[r²SCAN] ScZrAl2 (space group Pmma): T_MFA = 113 K, Weiss temperature = 113 K
[r2SCAN+rVV10] ZnNa6Br8 (space group Fm-3m, cubic): electron density-of-states effective mass = 0.45 m₀, electron effective density of states (Nc) at 300 K = 7.5e+18 per cm³, gap to the next-higher conduction band = 1.56 eV, effective mass (holes) = 4.6 m₀, density-of-states mass md* for holes = 12 m₀, effective density of states at the valence band edge at 300 K = 1.1e+21 per cm³
[r²SCAN] C36 NbZn2 (space group P63/mmc): maximum ρλ over the transport axes = 32.4 ×10⁻¹⁶ Ω m²
[r²SCAN] MoFe2Si (space group P4/mmm, tetragonal): Bader volume averaged over Fe sites = 11.2 Å³, Bader volume averaged over Mo sites = 14.5 Å³, Bader volume averaged over Si sites = 12.9 Å³
[r2SCAN+rVV10] UY3K4Se8 (space group R-3m, rhombohedral): ΔHf = -1.95 eV atom⁻¹
[r²SCAN] CuPtPdLa2 (space group P2_1/m, monoclinic): Re(ε) at 633 nm = 0.35, dielectric loss factor ε″ at 633 nm wavelength = 13
[r2SCAN+U] MgMn2Ge4O12 (space group C2): number of electrons in occupied 3d states per Mn atom = 4.9, centre of gravity of the occupied Mn 3d states with respect to the top of the valence band = -3.66 eV, number of electrons in occupied 4s states per Ge atom = 0.5, centre of gravity of the occupied Ge 4s states with respect to the top of the valence band = -8.48 eV, number of electrons in occupied 4p states per Ge atom = 1.0, centre of gravity of the occupied Ge 4p states with respect to the top of the valence band = -5.28 eV
[r²SCAN] Ga4Au3Sr (space group P4/mmm, tetragonal): maximum ρλ over the transport axes = 24.2 ×10⁻¹⁶ Ω m²